Computed values

crystal, space group, case, functional, remark, result
Ga3In2P4Sb, "Cm, no. 8", -, r2SCAN meta-GGA, -, distance from phosphorus to the closest atom in its first coordination shell 2.367 angstrom; d_max from P to its first coordination shell 2.564 angstrom
NbAu3Zn2, P4/mmm, -, LAK, doubtful: it includes the strain energy of another functional's geometry, formation energy from the elements -0.12 eV atom⁻¹
NbNi2Ti3, "P4/mmm, no. 123", -, PET-OMat-S (machine-learned potential), -, formation energy from the elements -0.23 eV atom⁻¹
AlBaO4Y, "I4mm, no. 107", -, RPA@r²SCAN, doubtful: it includes the strain energy of another functional's geometry, formation energy from the elements -3.39 eV atom⁻¹
As4PbSe7, "P-3m1, no. 164", -, rev-vdW-DF2, -, average volume per atom 23.9 Å³/atom
Mo3Pt5, "Cmmm, no. 65", -, SevenNet-0 (machine-learned potential), -, average volume per atom 15.5 Å³/atom
Hf2Co3Ni4, C2/m, -, DFT (PBEsol), -, magnetization M 0.30 μ_B/atom
BeCd4Se5, "I-4, no. 82", -, HSE06 hybrid DFT, -, length of lattice vector a 9.354 angstrom; lattice parameter c 5.954 angstrom; volumetric mass density 5.441 g/cm³; ⟨d_NN⟩ 2.450 angstrom
CdNi3O4, "Pm-3n, no. 223", -, OFR2, -, average volume per atom 9.9 Å³/atom
C8H6Cl4, "P-1, no. 2", -, rVV10, -, average volume per atom 13.0 Å³/atom
Ag4AuIn3, "P2/m, no. 10", -, DFT (PBEsol), -, volumetric mass density 10.82 g/cm³; ⟨d_NN⟩ 2.930 angstrom; length of lattice vector a 4.197 angstrom; cell parameter along the b axis 4.200 angstrom; lattice parameter c 8.472 angstrom; lattice parameter β (conventional cell) 90.11 °
BaNiO5PdY, "P4mm, no. 99", at 7.5 GPa, r2SCAN meta-GGA, -, electronic density of states near the Fermi level (within about 0.2 eV) 0.250 states/eV per atom
Fe5RhPd2, I4/mmm, -, r2SCAN meta-GGA, -, magnetization M 2.05 μ_B/atom
Al2La3O9Ti, "P-3m1, no. 164", +3% biaxial strain parallel to (11-20), r2SCAN meta-GGA, doubtful, strain energy per atom 9.252 meV atom⁻¹
Al3B5N8, P-6m2, at 8 GPa, DFT-LDA, "doubtful: the cells may differ in a second way, such as a distortion that only some of them made, so their differences needn't come from the stated change", computed band gap 0.00 eV
Co4Nb5W, "P4/mmm, no. 123", [001] axis strained uniaxially by +0.75%, DFT (PBEsol), -, electronic density of states near the Fermi level (within about 0.2 eV) 1.143 states/eV per atom; strain energy per atom 0.674 meV atom⁻¹; uniaxial stress (tension positive) 1.847 GPa